Calculated properties

1. Ti2Rh4Ni2B [I4/mmm], (101) surface, 17.7 Å film: vdW-DF2 calculated band gap 0.00 eV